Calculated properties

PBE run on Sr5Ta2Nb2O15 [P-3m1] finished: directionally averaged hole effective mass (harmonic mean) = 1.436 m₀
PBEsol run on Al₂InScN₄ [No. 6] (remark: doubtful) finished: directionally averaged hole effective mass (harmonic mean) = 1.408 m₀
PBE run on 2H-molybdenum ditelluride, 2D form, 2 layers (remark: doubtful) finished: directionally averaged hole effective mass (harmonic mean) = 5.869 m₀
PBEsol run on GaI₃O₉ [No. 173] (remark: doubtful) finished: directionally averaged hole effective mass (harmonic mean) = 4.864 m₀
revTPSS run on P-gold(I) bromide (remark: doubtful) finished: directionally averaged hole effective mass (harmonic mean) = 0.687 m₀
PBE run on CdMg₄S₅ [No. 119] finished: directionally averaged hole effective mass (harmonic mean) = 0.756 m₀
LDA run on Sr2CaF6 [P-3m1] finished: directionally averaged hole effective mass (harmonic mean) = 2.975 m₀, Voigt–Reuss–Hill shear modulus = 39.14 GPa, VRH-averaged elastic modulus E = 102.7 GPa, elastic stiffness c11 = 139.2 GPa, elastic stiffness c12 = 65.75 GPa
PBE+D3(BJ) run on BiSbTe₃ [No. 10], 2D form, 2 layers finished: directionally averaged hole effective mass (harmonic mean) = 0.198 m₀
LDA run on MoW₂S₅Se [No. 8] finished: directionally averaged hole effective mass (harmonic mean) = 0.677 m₀
r2SCAN+rVV10 run on GaAl₃Te₂SeS [No. 156] finished: directionally averaged hole effective mass (harmonic mean) = 0.290 m₀
LDA run on Pb₅S₃SeTe [No. 160] (remark: doubtful: the gap is so narrow that the bands may be inverted) finished: directionally averaged hole effective mass (harmonic mean) = 0.093 m₀
vdW-DF-C09 run on Sn₃GeS₄Se₄ [No. 156], 2D form, 1 layer finished: directionally averaged hole effective mass (harmonic mean) = 0.718 m₀